DFT results

formula  space group  system  functional  remark  result
trigonal AuNiBi2 (10-10)  #164  3.8 Å thick film  r2SCAN  -  density of states within about 0.2 eV of the Fermi level 0.230 states/eV per atom
hexagonal Ti4Co3 (0001)  #176  4.2 Å thick film  r2SCAN  -  surface energy 2.07 J/m²
Cs3RbCu2P2  Pm  -  HSE06  -  calculated widest gap near the Fermi level 1.574 eV; calculated gap between filled and empty levels 1.574 eV
orthorhombic TaRh  #51  -  PBEsol  -  density of states within about 0.4 eV of the Fermi level 0.827 states/eV per atom
W3CoB3  Cmcm  Mo substituting for W (15-fold site), 1 in 18  HSE12s  -  density of states within about 0.4 eV of the Fermi level 0.304 states/eV per atom
β1-trinickel silicide  -  Cd_{Ni} center, 1 out of 24  HSE06  -  substitution energy 1.72 eV
rhombohedral MgHgO2  #166  -  revPBE0  -  calculated band gap 4.11 eV
monoclinic In5AsSb4  #8  H_{i}^{×} center, relative to the pure elements, supercell of 30 atoms  r2SCAN+D3(BJ)-ATM+SOC  doubtful: it includes the strain energy of another functional's geometry  defect formation energy 1.07 eV
tetragonal La2Pt4AlGe3  #115  Ba_{La} center, 1 out of 8  vdW-DF-cx  -  density of states within about 0.4 eV of the Fermi level 0.555 states/eV per atom
orthorhombic Rb2K2Zn2SiGe  #38  -  HSE06  -  energy of formation -0.06 eV per atom
monoclinic NiCo2Se4 (0 1 0)  #12  8.9 Å thick film  r2SCAN  -  work function 5.18 eV
orthorhombic Hg2ZnS3 (0 1 0)  #36  7.0 Å thick film  WC  doubtful: it includes the strain energy of another functional's geometry  surface energy 0.27 J/m²